Calculated properties

ordered LaRu3Si1.5Ge0.5 (#187) by PET-OMAD-S (machine-learned potential) (remark: doubtful: the cell and its end members may not have kept one structure) => ΔE_mix vs. P6/mmm LaRu3Ge2 and P6/mmm LaRu3Si2 1.396 meV atom⁻¹